First-principles data

We ran PBEsol on MgCd3Se3Te (Pmm2) (-0.5% biaxial strain in the (001) plane) and found that its calculated band gap is 0.00 eV. Experimentally, ZrO2 (phase not stated) has a band gap of 5.8 eV (gate oxide). When zirconia (Pnma, #62) is calculated with HSE06, the calculated band gap is 5.97 eV. When Pd₅Al₃ (Cmmm, #65) is calculated with HSE06, the calculated band gap is 0.00 eV. When MnSnSe₄ (P2/m, #10) (↑↑↓↓) is calculated with HISS, the calculated band gap is 0.00 eV. When Ti₄O₅ (I4/m, #87) (uniaxial strain ∥ [001]: +1%) is calculated with HSE12s, the calculated band gap is 0.00 eV. When AlSnTe₃ (P-31m, #162) (lattice parameters set to AlGeTe₃ values) is calculated with rev-vdW-DF2, the calculated band gap is 0.25 eV. When PdGeS₄ (P2/m, #10) is calculated with HSE06+D3(BJ), the calculated band gap is 0.58 eV. Experiment gives unstrained Nb (Im-3m) a band gap of 0 eV (a metal, no gap). When body-centered cubic niobium (+1.6% biaxial strain in (110), no Poisson relaxation) is calculated with HISS+SOC, the calculated band gap is 0.00 eV. When Ni₂In₃Bi (Fmm2, #42) is calculated with PBEsol+DMFT, the calculated band gap is 0.00 eV. When ZrOTe (P6₃mc, #186) is calculated with PBEsol, the calculated band gap is 0.00 eV. We ran HSE06 on AuInGeSe₂S₂ (C2, #5) (uniaxial strain ∥ [100]: +0.8%) and found that its calculated band gap is 1.76 eV. We ran TASK on Ga₃TeSe₂ (C2/m, #12) and found that its calculated band gap is 2.18 eV. We ran evGW0@r2SCAN on Pb₅ZnS₃Te₃ (P3m1, #156) and found that its calculated band gap is 0.99 eV. When SrTa₄O₁₁ (P6₃22, #182) is calculated with HSE06, the calculated band gap is 5.05 eV. We ran PBEsol on Mg₂SnCdTe₄ (C2/m, #12) and found that its calculated band gap is 0.00 eV. When Cd₄GeTe₅ (R-3m, #166) is calculated with r2SCAN+SOC, the calculated band gap is 0.00 eV.